Relaxed structures from a DFT study of these cases:
- an As vacancy with added 2 H near the interface of Al2O3 on Ga-terminated GaAs(001)
- an As vacancy near the interface of Al2O3 on Ga-terminated GaAs(001)

They can include metastable forms and reference structures, such as a clean host or a free molecule. Learned potentials proposed many of the starting structures, and made any amorphous part.

A periodic cell (Al56As47Ga56H4O95, charge +2, net moment 1 μB), relaxed in r2SCAN:
258
Lattice="11.3358 0 0 0 11.3358 0 -0.0466 0.1965 31.2178" pbc="T T T"
O 1.85 4.175 0.228
Ga 8.677 8.708 0.198
Ga 8.178 2.748 0.293
Ga 2.574 8.832 0.273
Ga 0.136 11.275 0.339
Ga 5.791 5.504 0.375
Ga 5.283 0.489 0.515
Ga 2.902 2.943 0.991
As 9.826 4.306 1.422
As 1.273 7.165 1.508
As 7.069 7.285 1.502
As 4.111 10.083 1.727
As 9.908 10.084 1.764
As 1.36 1.379 1.911
As 6.979 1.476 1.906
As 4.389 4.46 2.019
Ga 8.477 5.775 2.945
Ga 11.252 2.998 3.021
Ga 5.632 8.644 3.023
Ga 2.719 5.881 3.081
Ga 11.324 8.571 3.078
Ga 8.48 0.077 3.227
Ga 2.806 0.064 3.309
Ga 5.739 2.995 3.375
As 9.88 1.602 4.536
As 1.355 4.387 4.483
As 9.876 7.167 4.468
As 4.198 7.274 4.495
As 4.229 1.548 4.642
As 7.168 4.477 4.606
As 1.351 9.976 4.604
As 7.028 9.996 4.554
Ga 11.302 0.154 5.942
Ga 11.304 5.802 5.925
Ga 5.635 5.863 5.929
Ga 8.485 8.589 5.931
Ga 5.67 0.13 6
Ga 2.779 3.002 5.965
Ga 8.525 3.01 6.003
Ga 2.827 8.642 5.995
As 9.893 10.054 7.346
As 1.385 1.562 7.388
As 7.083 1.587 7.386
As 4.225 4.433 7.352
As 9.929 4.414 7.413
As 1.394 7.215 7.369
As 7.062 7.235 7.397
As 4.241 10.071 7.405
Ga 2.839 0.168 8.802
Ga 8.512 0.158 8.764
Ga -0.012 2.986 8.811
Ga 5.65 3.023 8.772
Ga 2.821 5.835 8.788
Ga 8.494 5.824 8.809
Ga 0.002 8.668 8.773
Ga 5.667 8.677 8.807
As 4.247 1.614 10.215
As 9.906 1.559 10.222
As 1.41 4.42 10.202
As 7.064 4.422 10.234
As 4.232 7.272 10.219
As 9.929 7.255 10.216
As 1.437 10.071 10.223
As 7.093 10.114 10.198
Ga 0.04 0.174 11.613
Ga 5.735 0.243 11.605
Ga 2.818 3.034 11.613
Ga 8.465 2.962 11.627
Ga 0.028 5.842 11.629
Ga 5.644 5.878 11.625
Ga 8.537 8.73 11.589
Ga 2.841 8.663 11.681
As 1.426 1.625 13.049
As 9.908 4.408 12.98
As 4.219 4.466 13.037
As 7.142 7.282 13.011
As 9.976 10.086 13.016
As 4.288 10.189 13.017
As 7.086 1.589 13.137
As 1.47 7.196 13.142
Ga 2.957 0.316 14.439
Ga 11.306 3.047 14.426
Ga 8.435 5.73 14.389
Ga 11.284 8.591 14.435
Ga 5.637 3.126 14.456
Ga 8.541 11.401 14.478
Ga 2.824 5.711 14.611
As 5.728 8.7 14.555
As 1.505 10.1 15.661
As 9.89 1.64 15.818
As 6.8 4.727 15.846
As 9.876 7.09 15.837
H 3.686 6.551 15.899
As 4.135 1.804 15.99
As 1.337 4.355 16.019
Ga 7.206 10.106 16.007
Ga 4.88 7.669 16.681
Ga 8.2 3.099 16.835
Ga 0.184 0.293 16.992
Ga 5.965 0.54 16.993
Ga 8.403 8.404 17.258
Ga 0.125 6.005 17.351
Ga 2.391 2.788 17.601
Ga 2.198 9.023 17.69
O 6.998 1.892 17.818
H 6.456 6.243 17.893
O 0.828 7.747 17.971
O 6.145 7.146 18.097
O 3.986 8.598 18.096
O 1.348 1.225 18.229
H 3.788 0.365 18.256
O 11.197 10.399 18.43
O 8.69 3.762 18.483
O 4.624 11.38 18.637
O 9.377 7.976 18.9
Al 11.003 8.708 18.887
O 2.915 3.891 19.022
O 11.245 5.099 18.964
O 2.319 10.059 19.315
Al 7.56 2.442 19.419
Al 4.084 9.684 19.65
Al 1.043 11.328 19.617
Al 10.027 3.858 19.679
Al 5.787 7.508 19.901
O 6.352 3.708 20.073
O 6.109 9.346 20.114
O 6.894 0.71 20.209
Al 5.196 0.798 20.175
O 9.133 2.259 20.247
Al 4.357 3.98 20.195
Al 1.34 4.742 20.166
O 0.347 3.138 20.346
O 4.87 5.872 20.277
O 1.837 6.598 20.331
O 7.334 6.797 20.436
Al 8.862 7.631 20.61
O 11.273 8.591 20.642
O 4.307 2.177 20.79
O 10.841 11.251 20.777
O 9.04 4.833 20.905
Al 7.247 5.069 20.855
O 4.153 8.233 20.855
O 1.802 0.857 21.059
Al 3.407 6.537 21.08
O 8.684 9.301 21.147
Al 7.312 10.471 21.12
O 4.27 10.904 21.127
O 2.984 4.607 21.337
Al 9.699 1.118 21.353
Al 0.504 7.037 21.456
Al 10.341 9.79 21.641
Al 0.866 2.211 21.714
O 0.287 5.238 21.693
Al 3.33 1.099 21.867
O 9.862 7.068 22.058
O 8.511 0.217 22.18
Al 4.951 9.268 22.266
Al 9.971 5.192 22.442
O 6.724 5.141 22.546
O 10.724 1.83 22.623
O 6.412 10.284 22.733
O 2.132 2.681 22.883
O 3.509 6.606 22.902
O 5.998 7.839 22.961
Al 2.892 4.399 23.1
O 0.984 7.632 23.059
O 6.621 2.062 23.257
O 8.984 3.798 23.342
Al 5.338 6.144 23.33
O 3.978 0.734 23.448
O 10.718 9.668 23.35
Al 7.201 3.736 23.549
O 3.602 9.352 23.479
O 4.561 4.38 23.612
Al 7.625 0.301 23.737
Al 10.593 7.556 23.879
Al 2.55 7.876 23.87
Al 9.811 2.407 24.036
O 10.601 5.763 24.058
Al 7.123 8.776 24.074
O 1.469 0.622 24.315
Al 5.301 1.537 24.29
O 8.212 10.123 24.499
Al 0.354 10.604 24.513
Al 3.034 10.834 24.475
O 1.969 4.4 24.623
Al 1.497 2.518 24.686
O 8.737 7.756 24.673
O 8.725 1.325 24.829
O 11.118 3.028 24.998
O 1.745 9.593 25.024
O 5.277 6.264 25.069
O 6.397 0.428 25.194
O 6.769 4.163 25.18
Al 4.973 4.412 25.407
Al 10.835 4.755 25.449
O 4.606 2.595 25.477
O 2.273 7.123 25.528
Al 9.427 9.353 25.518
O 10.972 8.133 25.598
O 6.066 8.916 25.584
O 10.568 10.738 25.845
O 3.961 11.339 25.93
Al 2.208 5.408 26.118
O 9.347 5.103 26.346
Al 5.824 7.301 26.347
Al 1.28 8.406 26.301
Al 7.778 1.103 26.436
O 1.998 2.255 26.418
Al 5.635 10.479 26.398
Al 8.923 7.054 26.537
Al 3.677 1.677 26.62
O 3.752 4.809 26.641
Al 7.568 4.53 26.75
O 0.573 5.19 26.787
O 7.297 6.468 26.824
O 7.903 2.74 27.031
O 8.818 8.87 27.098
O 4.595 7.208 27.587
Al 10.521 11.062 27.581
O 6.691 11.437 27.598
O 9.067 0.667 27.813
Al 0.834 2.272 27.833
O 6.01 4.487 27.815
O 2.067 8.989 27.785
O 4.802 9.805 27.862
O 0.681 0.525 28.049
O 10.643 3.134 28.024
O 9.901 6.889 28.025
Al 10.351 5.145 28.149
O 4.338 1.627 28.223
Al 4.462 5.515 28.265
Al 8.981 2.617 28.442
Al 3.721 8.492 28.419
O 10.989 9.653 28.502
O 8.567 4.483 28.735
Al 9.621 8.525 28.795
Al 4.775 11.257 28.826
O 2.873 5.486 28.936
Al 1.4 10.325 28.956
O 1.862 2.845 29.14
Al 7.669 11.431 29.239
Al 6.892 4.814 29.318
O 2.99 11.284 29.331
Al 3.133 1.716 29.561
O 0.042 5.314 29.627
O 8.417 9.824 29.722
Al 1.687 4.609 29.773
O 5.575 5.945 29.762
O 8.254 1.83 29.893
O 3.519 8.501 30.099
O 5.993 11.426 30.094
H 10.788 0.969 30.407
O 9.781 7.724 30.497
O 1.147 10.125 30.732
O 6.921 4.24 30.968
O 3.971 1.997 31.057
Ga 10.852 6.267 31.185

A periodic cell (Al56As47Ga56H4O95, charge +3), relaxed in r2SCAN:
258
Lattice="11.3358 0 0 0 11.3358 0 -0.0466 0.1965 31.2178" pbc="T T T"
O 1.828 4.155 0.246
Ga 8.672 8.705 0.198
Ga 8.177 2.736 0.286
Ga 2.569 8.826 0.276
Ga 0.133 11.268 0.344
Ga 5.791 5.493 0.371
Ga 5.281 0.478 0.513
Ga 2.896 2.93 0.998
As 9.823 4.295 1.426
As 1.27 7.155 1.512
As 7.066 7.276 1.506
As 4.111 10.07 1.733
As 9.905 10.075 1.769
As 1.357 1.365 1.923
As 6.979 1.465 1.905
As 4.387 4.45 2.017
Ga 8.473 5.765 2.943
Ga 11.25 2.988 3.024
Ga 5.63 8.63 3.03
Ga 2.717 5.868 3.079
Ga 11.32 8.56 3.077
Ga 8.478 0.068 3.229
Ga 2.806 0.049 3.314
Ga 5.738 2.984 3.369
As 9.879 1.59 4.547
As 1.355 4.375 4.492
As 9.873 7.156 4.472
As 4.194 7.255 4.508
As 4.232 1.536 4.644
As 7.165 4.464 4.609
As 1.349 9.962 4.61
As 7.031 9.987 4.565
Ga 11.304 0.139 5.945
Ga 5.634 5.841 5.934
Ga 11.3 5.792 5.924
Ga 8.489 8.578 5.935
Ga 5.671 0.122 6.002
Ga 2.781 2.984 5.965
Ga 8.521 3 6.005
Ga 2.821 8.627 5.998
As 1.389 1.545 7.399
As 7.085 1.579 7.4
As 4.229 4.402 7.37
As 9.927 4.404 7.421
As 1.384 7.203 7.382
As 7.062 7.221 7.401
As 9.902 10.041 7.363
As 4.24 10.059 7.406
Ga 2.845 0.15 8.805
Ga 8.518 0.151 8.765
Ga -0.014 2.971 8.807
Ga 5.652 2.997 8.801
Ga 2.812 5.81 8.776
Ga 8.492 5.814 8.81
Ga 0.003 8.655 8.797
Ga 5.669 8.667 8.798
As 9.913 1.549 10.232
As 1.408 4.402 10.205
As 9.91 7.247 10.243
As 4.228 7.253 10.201
As 7.094 10.103 10.197
As 4.256 1.565 10.256
As 7.069 4.42 10.257
As 1.46 10.058 10.255
Ga 0.048 0.166 11.619
Ga 5.764 0.199 11.647
Ga 2.813 3.006 11.605
Ga 8.471 2.95 11.634
Ga 0.018 5.821 11.62
Ga 5.619 5.874 11.618
Ga 8.523 8.742 11.606
Ga 2.854 8.61 11.687
As 4.227 4.44 13.029
As 9.905 4.406 12.989
As 7.081 7.313 13.043
As 9.977 10.087 13.026
As 1.449 1.6 13.061
As 1.45 7.19 13.146
As 4.342 10.085 13.101
As 7.098 1.581 13.157
Ga -0.004 3.054 14.428
Ga 8.422 5.735 14.39
Ga 11.269 8.592 14.446
Ga 8.591 0.106 14.491
Ga 2.97 0.283 14.47
Ga 5.639 3.111 14.464
Ga 2.758 5.637 14.539
As 5.849 8.802 14.639
As 1.486 10.1 15.664
As 9.917 1.68 15.84
As 6.791 4.728 15.836
As 9.871 7.08 15.839
As 4.133 1.804 15.991
As 1.346 4.367 16.047
H 3.708 6.567 15.981
Ga 7.317 10.2 16.101
Ga 4.802 7.664 16.612
Ga 8.207 3.128 16.847
Ga 0.19 0.304 17.005
Ga 5.957 0.574 17.027
Ga 8.424 8.39 17.281
Ga 0.127 6.028 17.364
Ga 2.4 2.785 17.621
Ga 2.191 9.047 17.695
O 7.005 1.93 17.813
H 6.416 6.259 17.771
O 6.11 7.169 17.971
O 0.832 7.758 17.971
O 3.999 8.64 18.022
O 1.364 1.227 18.232
H 3.781 0.407 18.276
O 11.215 10.398 18.429
O 8.693 3.796 18.484
O 4.632 11.433 18.633
O 9.397 7.962 18.896
Al 11.014 8.714 18.904
O 2.915 3.902 19.02
O 11.252 5.113 18.961
O 2.347 10.068 19.305
Al 7.558 2.463 19.425
Al 4.131 9.717 19.633
Al 1.055 11.326 19.629
Al 10.028 3.882 19.685
Al 5.776 7.531 19.823
O 6.113 9.375 19.991
O 6.346 3.727 20.066
O 6.898 0.742 20.188
Al 5.198 0.832 20.196
O 9.134 2.285 20.245
Al 4.358 4.003 20.188
Al 1.343 4.762 20.174
O 4.854 5.897 20.208
O 0.352 3.156 20.343
O 1.844 6.621 20.331
O 7.315 6.815 20.371
Al 8.854 7.626 20.607
O 11.272 8.609 20.653
O 4.302 2.205 20.8
Al 7.237 5.094 20.838
O 4.191 8.258 20.834
O 10.841 11.26 20.765
O 9.033 4.87 20.895
O 1.804 0.864 21.054
Al 3.422 6.565 21.07
O 8.671 9.305 21.106
Al 7.306 10.482 21.076
O 4.27 10.926 21.112
Al 9.702 1.132 21.34
O 2.993 4.633 21.338
Al 0.51 7.056 21.458
Al 10.312 9.81 21.643
Al 0.862 2.217 21.706
O 0.276 5.261 21.679
Al 3.323 1.122 21.877
O 9.847 7.085 22.065
O 8.528 0.203 22.155
Al 4.954 9.285 22.294
Al 9.962 5.207 22.442
O 6.713 5.165 22.529
O 10.721 1.843 22.612
O 6.393 10.342 22.663
O 2.141 2.676 22.869
O 3.536 6.646 22.887
O 6.018 7.863 22.976
Al 2.9 4.384 23.097
O 0.99 7.637 23.061
O 6.612 2.075 23.242
O 8.975 3.805 23.326
Al 5.336 6.163 23.34
O 10.712 9.667 23.346
O 3.973 0.741 23.451
Al 7.188 3.749 23.535
O 3.603 9.366 23.485
O 4.563 4.398 23.617
Al 7.613 0.269 23.705
Al 10.604 7.559 23.88
Al 2.555 7.887 23.872
Al 9.796 2.409 24.026
O 10.604 5.767 24.054
Al 7.152 8.703 24.132
O 1.459 0.627 24.31
Al 5.307 1.536 24.287
O 8.208 10.09 24.467
Al 0.347 10.605 24.512
Al 3.028 10.847 24.481
O 1.966 4.396 24.61
Al 1.487 2.517 24.686
O 8.73 7.729 24.696
O 8.718 1.304 24.801
O 11.107 3.03 24.988
O 1.743 9.6 25.025
O 5.282 6.276 25.077
O 6.397 0.41 25.174
O 6.772 4.177 25.17
Al 4.977 4.416 25.415
Al 10.828 4.755 25.446
O 4.618 2.597 25.478
O 2.273 7.126 25.521
Al 9.429 9.35 25.522
O 10.974 8.141 25.592
O 6.074 8.903 25.608
O 10.558 10.74 25.841
O 3.961 11.345 25.932
Al 2.202 5.407 26.104
O 9.343 5.106 26.343
Al 1.281 8.409 26.301
Al 7.778 1.095 26.417
O 1.997 2.258 26.415
Al 5.817 7.295 26.376
Al 5.632 10.476 26.398
Al 3.68 1.685 26.621
O 3.743 4.811 26.637
Al 8.917 7.046 26.552
Al 7.568 4.524 26.749
O 0.572 5.19 26.779
O 7.291 6.463 26.846
O 7.907 2.733 27.01
O 8.817 8.866 27.099
O 4.579 7.199 27.601
Al 10.52 11.06 27.58
O 6.691 11.436 27.586
O 9.064 0.665 27.806
Al 0.833 2.269 27.832
O 6 4.474 27.807
O 2.063 8.987 27.788
O 4.796 9.801 27.862
O 0.679 0.521 28.046
O 10.641 3.133 28.017
O 9.904 6.885 28.031
Al 10.351 5.138 28.149
O 4.331 1.624 28.227
Al 4.452 5.502 28.272
Al 8.978 2.608 28.429
Al 3.715 8.491 28.426
O 10.985 9.652 28.503
O 8.559 4.473 28.722
Al 9.621 8.523 28.799
Al 4.765 11.253 28.826
O 2.876 5.459 28.961
Al 1.395 10.322 28.959
O 1.853 2.833 29.148
Al 7.664 11.426 29.232
Al 6.887 4.803 29.312
O 2.984 11.277 29.336
Al 3.127 1.71 29.565
O 0.036 5.304 29.632
O 8.414 9.82 29.723
Al 1.679 4.592 29.788
O 5.576 5.936 29.761
O 8.251 1.825 29.885
O 3.515 8.496 30.105
O 5.989 11.421 30.089
H 10.784 0.967 30.416
O 9.778 7.72 30.503
O 1.142 10.119 30.736
O 6.923 4.232 30.965
O 3.964 1.985 31.065
Ga 10.846 6.26 31.187

A periodic cell (Al56As47Ga56H4O95, charge +3), relaxed in r2SCAN:
258
Lattice="11.3358 0 0 0 11.3358 0 -0.0466 0.1965 31.2178" pbc="T T T"
Ga 8.668 8.714 0.202
Ga 8.181 2.736 0.284
O 1.815 4.143 0.265
Ga 2.569 8.835 0.276
Ga 5.799 5.491 0.38
Ga 0.132 11.273 0.35
Ga 5.282 0.48 0.5
Ga 2.9 2.923 0.999
As 9.827 4.293 1.428
As 1.276 7.156 1.513
As 7.072 7.273 1.513
As 4.118 10.07 1.731
As 9.908 10.073 1.776
As 1.364 1.358 1.93
As 6.983 1.458 1.899
As 4.391 4.443 2.019
Ga 8.477 5.755 2.946
Ga 11.254 2.983 3.022
Ga 5.631 8.624 3.03
Ga 2.72 5.861 3.078
Ga 11.322 8.553 3.079
Ga 8.478 0.062 3.23
Ga 2.811 0.038 3.315
Ga 5.742 2.972 3.367
As 9.884 1.58 4.547
As 1.36 4.364 4.492
As 9.877 7.144 4.474
As 4.199 7.244 4.508
As 4.236 1.523 4.644
As 7.17 4.448 4.611
As 1.355 9.948 4.613
As 7.033 9.976 4.566
Ga 11.305 0.124 5.943
Ga 5.636 5.824 5.932
Ga 11.302 5.776 5.923
Ga 8.488 8.562 5.932
Ga 5.67 0.106 6.002
Ga 2.783 2.969 5.962
Ga 8.527 2.984 6.007
Ga 2.824 8.609 6
As 1.394 1.526 7.396
As 7.087 1.558 7.398
As 4.23 4.385 7.369
As 9.934 4.385 7.424
As 1.387 7.182 7.383
As 7.065 7.2 7.401
As 4.244 10.039 7.409
As 9.904 10.019 7.36
Ga 2.844 0.127 8.804
Ga 8.51 0.117 8.758
Ga -0.004 2.949 8.808
Ga 5.657 2.979 8.794
Ga 2.81 5.785 8.779
Ga 8.5 5.797 8.81
Ga 0.005 8.631 8.794
Ga 5.665 8.636 8.799
As 4.266 1.541 10.245
As 9.909 1.517 10.213
As 1.416 4.374 10.22
As 4.215 7.23 10.207
As 9.924 7.219 10.249
As 7.104 10.052 10.2
As 7.068 4.408 10.252
As 1.46 10.028 10.254
Ga 0.024 0.122 11.6
Ga 5.753 0.145 11.622
Ga 8.477 2.928 11.603
Ga 2.84 2.98 11.609
Ga 0.031 5.8 11.638
Ga 5.613 5.856 11.619
Ga 8.533 8.694 11.624
Ga 2.83 8.57 11.704
As 1.439 1.556 13.016
As 4.246 4.42 13.045
As 9.892 4.378 12.983
As 9.99 10.04 13.045
As 7.114 1.528 13.099
As 7.065 7.286 13.068
As 4.342 10.037 13.093
As 1.444 7.153 13.198
Ga 2.904 0.196 14.423
Ga 5.687 3.036 14.405
Ga 0.05 3.055 14.378
Ga 8.404 5.697 14.403
Ga 11.223 8.524 14.519
Ga 8.571 11.413 14.458
Ga 2.833 5.65 14.6
As 5.881 8.825 14.66
As 1.517 9.991 15.721
As 10.013 1.608 15.781
As 4.021 1.819 15.874
As 6.778 4.608 15.892
As 9.728 7.064 15.913
As 1.334 4.38 16.038
H 3.865 6.514 15.952
Ga 7.448 10.193 16.165
Ga 8.55 3.284 16.676
Ga 4.978 7.603 16.689
Ga 5.713 0.407 16.802
Ga 0.252 0.241 17.026
Ga 0.051 6.004 17.368
Ga 8.079 8.203 17.432
Ga 2.332 2.797 17.646
H 5.839 2.784 17.796
Ga 2.208 8.904 17.787
O 6.393 7.327 17.903
O 0.743 7.727 17.984
O 4.007 8.446 18.112
H 3.626 0.192 18.154
O 6.197 1.998 18.239
O 1.397 1.192 18.254
O 4.529 11.256 18.4
O 8.732 3.497 18.463
O 11.205 10.399 18.46
O 11.229 5.037 18.943
O 9.312 7.935 18.92
Al 10.91 8.713 18.881
O 2.853 3.958 19.007
O 2.358 10.007 19.332
Al 7.542 2.483 19.554
Al 5.838 7.532 19.648
Al 4.192 9.7 19.648
Al 1.078 11.287 19.67
Al 5.269 0.955 19.761
Al 10.042 3.843 19.754
O 6.135 9.372 19.893
O 6.965 0.724 20.107
O 6.395 3.816 20.11
O 4.82 5.957 20.079
Al 4.343 4.073 20.151
Al 1.35 4.765 20.176
O 1.862 6.65 20.317
O 0.356 3.133 20.404
O 9.08 2.379 20.456
O 7.28 6.863 20.45
O 4.339 2.246 20.574
O 11.217 8.613 20.634
Al 8.835 7.639 20.652
O 10.857 11.286 20.791
O 9.043 4.945 20.86
Al 7.248 5.158 20.892
O 4.221 8.311 20.907
O 4.403 11.063 20.861
Al 3.453 6.62 21.049
Al 7.252 10.487 21.038
O 1.868 0.851 21.077
O 8.647 9.328 21.1
O 3.029 4.67 21.34
Al 9.711 1.138 21.409
Al 0.53 7.096 21.435
O 0.265 5.311 21.64
Al 10.275 9.83 21.648
Al 3.515 1.045 21.659
Al 0.903 2.174 21.761
O 9.821 7.116 22.115
O 8.52 0.189 22.164
Al 9.972 5.243 22.445
Al 5.018 9.161 22.373
O 6.713 5.18 22.57
O 6.361 10.333 22.625
O 10.747 1.807 22.676
O 2.06 2.799 22.922
O 3.557 6.679 22.887
O 1.003 7.665 23.043
Al 2.877 4.434 23.112
O 6.065 7.826 23.063
O 6.611 2.096 23.229
O 3.968 0.783 23.336
O 8.99 3.825 23.315
O 10.708 9.685 23.346
Al 5.331 6.147 23.389
Al 7.201 3.753 23.548
O 3.626 9.392 23.475
O 4.541 4.423 23.644
Al 7.607 0.258 23.701
Al 10.622 7.578 23.875
Al 2.56 7.923 23.87
Al 9.801 2.431 24.049
O 10.632 5.785 24.054
Al 5.287 1.545 24.242
Al 7.195 8.659 24.203
O 1.464 0.665 24.305
Al 3.023 10.901 24.406
O 8.208 10.084 24.477
Al 0.349 10.645 24.496
O 1.952 4.476 24.646
Al 1.478 2.574 24.686
O 8.747 7.724 24.735
O 8.707 1.317 24.799
O 11.098 3.061 25.022
O 1.75 9.628 24.981
O 6.384 0.415 25.143
O 5.269 6.274 25.124
O 6.773 4.186 25.181
Al 4.97 4.417 25.441
O 4.612 2.601 25.456
Al 10.854 4.791 25.458
O 2.292 7.168 25.528
Al 9.454 9.364 25.531
O 10.993 8.169 25.586
O 6.085 8.902 25.637
O 10.572 10.763 25.842
O 3.959 11.374 25.865
Al 2.211 5.454 26.134
O 9.354 5.131 26.348
Al 1.297 8.457 26.281
Al 7.77 1.113 26.407
O 1.993 2.285 26.412
Al 5.814 7.3 26.41
Al 5.619 10.495 26.371
Al 3.669 1.694 26.595
Al 8.923 7.058 26.572
O 3.737 4.813 26.673
Al 7.575 4.54 26.756
O 0.577 5.231 26.812
O 7.296 6.477 26.869
O 7.913 2.748 27.01
O 8.835 8.886 27.108
O 4.573 7.211 27.628
Al 10.522 11.082 27.581
O 6.682 11.45 27.567
O 9.057 0.673 27.806
Al 0.836 2.292 27.828
O 6.003 4.485 27.816
O 2.058 9.022 27.781
O 4.771 9.83 27.833
O 10.644 3.151 28.025
O 9.91 6.903 28.049
O 0.68 0.545 28.05
O 4.322 1.631 28.203
Al 10.366 5.157 28.155
Al 4.452 5.512 28.297
Al 8.982 2.623 28.429
Al 3.705 8.518 28.42
O 10.985 9.681 28.518
O 8.564 4.486 28.724
Al 9.629 8.543 28.808
Al 4.764 11.271 28.809
O 2.887 5.473 29.007
Al 1.393 10.347 28.963
O 1.855 2.851 29.15
Al 7.666 11.436 29.217
Al 6.895 4.813 29.317
O 2.986 11.294 29.339
Al 3.13 1.726 29.554
O 0.039 5.315 29.647
O 8.41 9.831 29.727
Al 1.679 4.599 29.808
O 5.588 5.947 29.774
O 8.253 1.835 29.882
O 3.513 8.522 30.1
O 5.988 11.432 30.073
H 10.777 0.978 30.431
O 9.784 7.736 30.514
O 1.145 10.132 30.742
O 6.929 4.234 30.969
O 3.971 1.994 31.055
Ga 10.844 6.272 31.194
